According to RPBE on r²SCAN geometries, Ni migration by the interstitial mechanism in Hf [P63/mmc] (remark: not checked against measurements; a lower path may be missing; activation energies built on it missed their lab check) has a migration barrier Em (∥ [001]) of 0.36 eV and an upper-bound activation energy for migration in three dimensions of 0.43 eV. At the r²SCAN level, an excess hydrogen atom in a-W64B20N16 (mean over cells, at the highest saddle of the easiest endless path) (remark: a learned potential made the glass) shows a H–host nearest-neighbor distance of 1.80 Å and a number of nearest neighbors of H of 3.7. At the ωB97M-V/C-PCM//B3LYP-D4 level, the aqueous cleavage of the Ga-O bond of Ga(OH)2(H2O)-OZn(OH)(H2O)2 (a cluster model of an oxide of In, Ga, Zn or Sn, such as IGZO or ITO) by oxalic acid (3 further explicit waters, etchant at 1 mol/L, a path on which the metal first binds the new group) (remark: this method missed its lab check; the change with temperature is unreliable; the metal has fewer neighbors than in many solids, so may react far more easily than its film; the metal may hold too few waters; ωB97M-V's barriers on metals are below measured ones; forms with a further bridge, which can be much lower, were left out) shows a lg(k/s⁻¹) per bond from Eyring theory at 80 °C and c(etchant) = 1 mol/L of 3.8. According to r²SCAN on r²SCAN+rVV10 geometries, a C atom (bonded to 3 H and O) of intact adsorbed MeOH on clean Pt(111) surface (coverage 0.94 per nm²) has a Bader effective charge of carbon in the ground state of 0.41 e, a C Bader charge (core-hole state, incl. hole charge) of -0.64 e and a gain in QTAIM electron population of the adsorbate due to the core hole (exaggerates the charge transfer) of 0.34. According to HSE, Be_C–S_C in cubic carbon [Fd-3m, #227] (in its lowest form at each charge) has a (0/-1) charge transition level above the VBM at -1.5% hydrostatic volume change of 5.107 eV, a (0/-1) charge transition level above the VBM at +1.5% hydrostatic volume change of 5.022 eV, a charge transition level ε(0/-1) relative to the VBM at -2% biaxial strain in the (001) plane, most favorable defect orientation of 4.877 eV, a charge transition level ε(0/-1) relative to the VBM at +2% biaxial strain in the (001) plane, most favorable defect orientation of 4.419 eV, a (0/-1) charge transition level above the VBM at -1% strain under uniaxial stress along [110], most favorable defect orientation of 5.009 eV and a (0/-1) charge transition level above the VBM at +1% strain under uniaxial stress along [110], most favorable defect orientation of 4.801 eV. At the rev-vdW-DF2 level, the transition state for diffusion of O into the Si-terminated C49-TiSi2(021) surface (axes a < c < b, 1.2 O atoms/nm², between its most stable site on the surface and that up to 2.37 Å deep) (remark: the real surface would probably be partly covered by its own adatoms; the saddle leads to a state with a displaced host atom) shows an O vibrational frequency (lower of two transverse modes, frozen lattice) of 430 cm^-1 and an O vib. freq. (fixed host, higher of 2 modes ⊥ to path) of 629 cm^-1. At the r²SCAN+rVV10 level, the ligand transfer F* + Al(C2H5)3 → C2H5* + AlF(C2H5)2, which hands C2H5 to a top Si atom (originally bonded to 3 O and 1 F) on α-cristobalite SiO2(101) with 4.9 F per nm² (1.63 nm² cell) (remark: not checked against measurements) shows an adsorption energy of the reactant in the initial state, negative when bound of -0.68 eV, an energy of the separated products relative to the separated reactants of -0.84 eV, a ΔE from separated reactants to adsorbed products, prior to desorption of -1.44 eV and a product desorption energy of 0.61 eV. According to r²SCAN molecular dynamics, one impact of a neutral 15 eV Ar atom on chlorinated monoclinic HfO2(-111), with 2.3 terminal Cl and 6.9 bridging Cl per nm² (incident along the normal, aimed at a point 0.1 Å from the highest Hf atom, on a line that passes 0.10 Å from Hf at the top and 1.27 Å from O 1.5 Å below the top, slab at 0 K) (remark: one trajectory, not a mean) has a highest single-atom chlorine recoil energy in the target of 1.57 eV. According to HSE, Zn on Si's site next to interstitial Cr in diamond cubic Si [Fd-3m] (net spin 3 μB at charge +1 and 4 μB at charge 0) has a (+1/0) donor level above the valence band of 0.41 eV and a (+1/0) donor level below the conduction band of 0.74 eV. At the PBEsol on HSE06 geometries level, a Cd_Si center in 4H-carborundum [P63mc, #186] (4H polytype, charge +1, spin 3/2, on the hexagonal site of Si, about C3v symmetry, nucleus: Si with 4 C at 1.86 to 1.89 Å, 1.86 Å from the atom with the most spin, mean of 6 alike) (remark: the isotropic part lacks core polarization) shows a ²⁹Si Fermi contact term of 4.87 MHz and a ²⁹Si anisotropic hyperfine parameter b (with A∥ = a + 2b) of -0.40 MHz. According to r²SCAN ΔSCF on HSE06 geometries, a Si atom (bonded to 3 O at 1.62 to 1.65 Å and 1 Ga at 2.48 Å; 1.7 Å from the defect's centre; 1.7 Å into the amorphous SiO2 from the interface at the Ga face (0001) of GaN) at an O vacancy (charge 0; 0.7 Å into the amorphous SiO2 from the interface at the Ga face (0001) of GaN) in a stack of SiO2 on the polar planes of GaN (remark: atoms' shifts narrowly missed their lab check; one small model of the interface; the frozen core made Si's shifts 12% too large in test molecules) has a Si 2p core-level shift (CLS) referenced to the same atom in the defect-free cell of -0.87 eV. According to r²SCAN, vacancy-compensated La-doped Pca2₁ HfO2, La on 6.25% of cation sites and vacancies on 1.56% of O sites ((111) film at 0% biaxial strain, one quasi-random Hf30La2O63 cell, uniform polarization reversal with the polar and spacer layers swapping roles) (remark: not checked against measurements) has an energy of the polarization-reversed state with respect to the starting state, for a fixed dopant arrangement of 28.2 meV per formula unit and a spontaneous polarisation along c, taken as half the switched charge of 44.9 μC/cm2. According to RPBE//rev-vdW-DF2, the reaction Mo(PhEt)2* + O* → Mo(PhEt)* + cyclo[C(CH2CH3)(O)CHCHCHCHCH]* on Mo(321) precovered with 7.8 O per nm² (1.67 nm² cell, PhEt: ethylbenzene) (remark: a pose with a barely broken bond is lower; an adsorbate's ring lies on the surface, and has nearly left its metal; an adsorbed state may be short-lived; the layer rearranges into a higher form than its reference, and a lower one may exist; the barrier may be far too high, as the path may not begin at the reactant's lowest pose; the path may rise further; the barrier may be too low, as DFT didn't follow the whole path; a lower path may have been missed; only an estimate, as no saddle converged) has a transition-state energy relative to the separately adsorbed reactants of 4.14 eV. At the rev-vdW-DF2 level, the C2H5* → CH3CH* + H* step on a η2-CuAl(001) slab with Al/Cu termination, Miller indices referred to axes b < c < a (remark: not checked against measurements) shows a ΔE of reaction with adsorbates at infinite separation of 0.54 eV. According to binary-encounter-Bethe (BEB) theory on G0W0 levels//ωB97X-D3(BJ), gaseous SnMe3(dmp) (name: (3-dimethylaminopropyl)trimethyltin) (remark: not checked against measurements) has a total ionization cross section at an incident electron energy of 10 eV of 0.401 Å², a total ionization cross section at an incident electron energy of 12 eV of 1.69 Å², a total ionization cross section at an incident electron energy of 15 eV of 5.06 Å², a total ionization cross section at an incident electron energy of 20 eV of 12.5 Å², a total ionization cross section at an incident electron energy of 30 eV of 22.8 Å² and a total ionization cross section at an incident electron energy of 50 eV of 30.6 Å². According to rev-vdW-DF2, atomically adsorbed tungsten on the Si termination of tetragonal WSi2(112) after preadsorption of 14.5 Si atoms per nm² (1.24 nm² cell) (remark: an adsorbed state may be short-lived; the search may have missed a lower arrangement of the layer) has a net atoms-in-molecules (AIM) charge of the adsorbate of 0.15 e, an adsorbate-induced work function change of -0.01 eV and an upper end of the adsorbate's harmonic vibrational spectrum of 152 cm^-1. At the r²SCAN with a full core hole level, an O atom (neighbours Ga at 1.94 Å (which has 4 O), Ga at 1.95 Å (4 O), Ga at 2.17 Å (5 O), In at 2.25 Å (5 O)) in amorphous In-Ga mixed oxide with a molar In-to-Ga ratio of 1:1 (defect-free, quenched sample 8, 1 eV broadening, energy scale calibrated to ZnO's measured peak) (remark: such values missed their lab check; a learned potential made the glass) shows an O K-edge absorption threshold (taken at a cross-section of 0.25 Mb) of 532.96 eV, an O K-edge XAS intensity-weighted average energy (IWAE, 528–548 eV) of 538.23 eV, an O K-edge NEXAFS peak position (1st of 2) of 534.9 eV and an energy position of oxygen K-edge XANES peak 2 of 2 of 538.2 eV. At the ωB97M-V//r²SCAN+rVV10 level, the ligand transfer F* + GeCl4 → Cl* + GeFCl3, which hands Cl to a top Zn atom (originally bonded to 4 F and 1 O) on fluorinated wurtzite ZnO(10-10) with 11.9 F/nm² (1.34 nm² cell) (remark: not checked against measurements; the surface is metastable, as it has a lower form) shows an energy of the most strongly bound state found relative to the separated reactants of -1.19 eV and a reaction energy from the most strongly bound state found to the separated products of 0.76 eV. According to a mean-field microkinetic model on r²SCAN+rVV10//rev-vdW-DF2 (worse than guessing on published processes), thermal CoSi2 ALD with the precursor [Co(tmeda)Cl2] pulsed before the co-reactant Si3H8 on the mixed Co–Si termination of CoSi2(110) (doses: 10 Pa for 2 s then 100 Pa for 10 s, with 5 s purges, tmeda: tetramethylethylenediamine) (remark: this model missed its lab check; growth from the precursor alone may be false; the model has no sink for the precursor's carbon, so any that stays limits growth; some by-products' volatility is assumed; saturation is unsure, as dense layers rebuild the surface; no growth of CoSi2, with solid C favoured; that may be false, as this functional puts deposition too far uphill) has a net areal density of Co atoms added per cycle at 100 °C of 0.00 atoms/nm², a net areal density of Si atoms added per cycle at 100 °C of 0.0052 atoms/nm², a net areal density of Co atoms added per cycle at 300 °C of 0.065 atoms/nm², a net areal density of Si atoms added per cycle at 300 °C of 0.13 atoms/nm², a net areal density of Co atoms added per cycle at 400 °C of 0.00 atoms/nm² and a net areal density of Si atoms added per cycle at 400 °C of 0.0070 atoms/nm². At the HSE level, Ca_Y–Zr_Y in cubic yttrium sesquioxide [Ia-3, #206] (charge +1, spin 1/2, on the Y site with 6 O at a mean 2.28 Å and the Y site with 6 O at a mean 2.28 Å, about C1 symmetry, nucleus: O with 4 Y at 2.26 to 2.35 Å, 2.83 Å from the atom with the most spin) shows a p-projected spin magnetization within the atom's PAW sphere of 0.062 electrons. According to r²SCAN with semicore states, an O atom (bonded to 2 Ga at 1.81 to 1.83 Å) in a-Ga2O3 (defect-free, quenched sample 5) (remark: such values missed their lab check; a learned potential made the glass; the sign means little, as η is near 1) has a ¹⁷O quadrupolar coupling constant C_Q of 4.89 MHz. According to PW6B95-D3(BJ)//ωB97X-D3(BJ), MoI4 + CH4 → MoH(CH3)I4 (gas phase, oxidative addition) (remark: the same calculation in ωB97M-V missed its lab check on activation energies) has an enthalpic barrier at 298 K from infinitely separated reactants along the singlet reaction path of 201.5 kJ/mol. At the rev-vdW-DF2 level, S substituting for one Ru atom at a depth of 4.2 Å in Al/Ru-terminated RuAl(110) (remark: this method missed its lab check on pure metals) shows an E_f(S_Ru) referenced to H2S(g) − H2(g) and solid Ru of 1.23 eV. According to LDA, vacancy-compensated Y-doped Pca2₁ Hf0.25Zr0.75O2, Y on 6.25% of cation sites and vacancies on 1.56% of O sites (stress-free, one quasi-random Zr23Hf7Y2O63 cell, uniform polarization reversal with the polar and spacer layers swapping roles) (remark: the same calculation in r2SCAN+rVV10 missed its lab check; real films switch at far lower fields) has an intrinsic coercive field from the maximum slope of the switching path, forward of 7.7 MV/cm and an intrinsic coercive field from max. dE/dP along the path, backward switching of 6.5 MV/cm. According to PBEsol on HSE06 geometries, interstitial Mo in alpha-Al2O3 [R-3c] (charge +1, spin 1/2, about Ci symmetry, nucleus: Al with 6 O at 1.80 to 2.17 Å and 1 Mo at 2.26 Å, 2.26 Å from the atom with the most spin, mean of 2 alike) (remark: the isotropic part lacks core polarization) has a ²⁷Al Fermi contact coupling A_iso of -23.1 MHz and a ²⁷Al dipolar hyperfine coupling b (A∥ = a_iso + 2b) of 0.72 MHz. At the r²SCAN level, an O atom (bonded to 1 In and 2 Ga; 2.80 Å from the defect) at an O vacancy holding two H (charge 0; as two H on metals; the missing O was bonded to 1 In, 1 Ga and 1 Zn; nearest metals Ga at 1.7 Å, Zn at 2.1 Å, In at 2.3 Å, Ga at 3.3 Å and Ga at 3.7 Å) in amorphous indium gallium zinc oxide with an atomic ratio of In:Ga:Zn = 1:4:1 (remark: such values missed their lab check; a learned potential made the glass) shows a ¹⁷O quadrupolar coupling constant C_Q of 4.85 MHz and an EFG asymmetry parameter η of 0.51. At the r²SCAN on HSE06 geometries level, Si_Zr–Y_Zr in monoclinic zirconium(IV) oxide (charge 0, spin 1/2, about C1 symmetry, nucleus: Zr with 7 O at 2.05 to 2.22 Å, 2.19 Å from the atom with the most spin) (remark: a lower, rearranged state exists) shows a spin density integrated over the atom's Voronoi cell of -0.015 electrons. At the HISS level, H interstitial defect in the vicinity of the orthorhombic HfO2(100)/a-SiO2 interface (2.8 Å into the amorphous SiO2 from interface 2, bonded to 1 O at charge +1, bonded to 1 Hf + 1 Si at charge -1) (remark: one site in one model; its depth differs with its charge; the same calculation in HSE06 missed its lab check) shows a thermodynamic transition level (+1/-1) with respect to the valence band maximum of orthorhombic HfO2 of 5.02 eV. At the PBEsol on rescaled r²SCAN geometries level, brittle cleavage parallel to the (010) crystallographic plane of orthorhombic zirconium disilicide [Cmcm, #63] (C49 structure, axes c < a < b, cut between atomic planes 1.53 Å apart, with Si outermost on both sides) (remark: not checked against measurements) shows an unrelaxed cleavage energy (total for both faces) of 4.09 J m⁻² and a maximum traction under rigid separation (estimated at the r2SCAN peak-traction opening) of 29.9 GPa. According to LAK on r²SCAN geometries, an O atom (bonded to 2 In and 1 Ga; 3.68 Å from the defect) at interstitial H (charge +1; as a hydroxyl; nearest metals In at 2.7 Å, In at 2.8 Å, Zn at 2.9 Å, Zn at 2.9 Å and Ga at 3.1 Å) in amorphous In-Ga-Zn oxide (In:Ga:Zn = 1:1:2) (remark: such values missed their lab check; a learned potential made the glass) has a ¹⁷O quadrupolar coupling constant C_Q of 4.74 MHz. According to r²SCAN, P_Si–V_O in zircon-type ZrSiO4 (in its lowest form at each charge) (remark: the spin is unsure; not checked against measurements) has a (0/-1) acceptor level above the valence band of 4.76 eV, a d(ET − EV)/dp, 0/-1 level of -4 meV/GPa and a pressure coefficient of the (0/-1) transition level relative to the conduction band, as depth below the CBM of 31 meV/GPa. At the RPBE + harmonic transition-state theory on rescaled rev-vdW-DF2 geometries and vibrations level, inward migration of atomic hydrogen at the (10-11) surface of ruthenium (the most weakly bound atom of an adsorbed layer of 10.6 H atoms/nm² (7 per cell), with the others left on the surface, from its most stable site on the surface to that up to 2.15 Å deep, no tunneling) (remark: not checked against measurements; the saddle leads to a state with another adatom moved) shows a log₁₀[k(200 °C)/s⁻¹] of -0.9, a log₁₀[k(300 °C)/s⁻¹] of 1.6 and a log₁₀[k(400 °C)/s⁻¹] of 3.3.